{"compound": "Al4SiC4", "space_group": "P63mc", "system": "+3% uniaxial strain along [1-100]", "method": "AM05", "ΔE vs. the undeformed cell [meV atom⁻¹]": 9.568, "tension-positive uniaxial stress [GPa]": 9.039}
{"compound": "pyrochlore Lu2Ti2O7", "space_group": "Fd-3m", "system": "+0.5% uniaxial strain along [001]", "method": "r²SCAN+rVV10+SOC", "ΔE vs. the undeformed cell [meV atom⁻¹]": 0.281, "tension-positive uniaxial stress [GPa]": 1.598}
{"compound": "monoclinic Al1 B1 N2", "space_group": "No. 8", "system": "(100) biaxial strain, ε = -0.5%", "method": "r²SCAN+rVV10", "ΔE vs. the undeformed cell [meV atom⁻¹]": 0.902, "mean in-plane stress (negative in compression) [GPa]": -2.938}
{"compound": "orthorhombic Ge1 Hf1 O4", "space_group": "No. 65", "system": "(001) biaxial strain, ε = +2%", "method": "MACE-MPA-0 (machine-learned potential)", "ΔE vs. the undeformed cell [meV atom⁻¹]": 8.530, "mean in-plane stress (negative in compression) [GPa]": 5.941}
{"compound": "B1 SrSe", "system": "biaxially strained by -3.6% in the (001) plane, cell otherwise fixed", "method": "PET-MAD-S 1.6 (machine-learned potential)", "ΔE vs. the undeformed cell [meV atom⁻¹]": 33.57, "mean in-plane stress (negative in compression) [GPa]": -5.366}
{"compound": "orthorhombic Ag1 C1 N1 O1", "space_group": "No. 63", "system": "(010) biaxial strain, ε = -0.8%", "method": "rVV10", "ΔE vs. the undeformed cell [meV atom⁻¹]": 0.192, "mean in-plane stress (negative in compression) [GPa]": -0.255}
{"compound": "HgCN2", "space_group": "P21/c", "system": "-1.5% biaxial strain in the (010) plane", "method": "rVV10", "ΔE vs. the undeformed cell [meV atom⁻¹]": 1.502, "mean in-plane stress (negative in compression) [GPa]": -1.040}
{"compound": "CrB-type YGe", "space_group": "No. 63", "system": "+3.6% [010]/[100] shear strain", "method": "SevenNet-0 (machine-learned potential)", "ΔE vs. the undeformed cell [meV atom⁻¹]": 2.402, "shear stress σ_s [GPa]": 0.932}
{"compound": "MgTe", "space_group": "Fm-3m", "system": "+4.5% biaxial strain in the (111) plane", "method": "r²SCAN", "ΔE vs. the undeformed cell [meV atom⁻¹]": 32.63, "mean in-plane stress (negative in compression) [GPa]": 4.140}
{"compound": "rhombohedral LaFeO3", "space_group": "R-3c", "system": "-1.2% biaxial strain in the (0001) plane", "method": "MACE-MPA-0 (machine-learned potential)", "ΔE vs. the undeformed cell [meV atom⁻¹]": 3.982, "mean in-plane stress (negative in compression) [GPa]": -4.259}
{"compound": "SrMgAl4", "space_group": "P6/mmm", "system": "+2% uniaxial strain along [11-20], other dimensions held", "method": "r²SCAN", "remark": "doubtful: the k-mesh, or the interpolation on it, may be too coarse", "ΔE vs. the undeformed cell [meV atom⁻¹]": 2.028, "tension-positive uniaxial stress [GPa]": 1.394}
{"compound": "tetragonal ordered Sc0.5Al0.5N", "space_group": "No. 115", "system": "biaxially strained by +2% in the (110) plane, cell otherwise fixed", "method": "AM05", "ΔE vs. the undeformed cell [meV atom⁻¹]": 10.02, "mean in-plane stress (negative in compression) [GPa]": 6.654}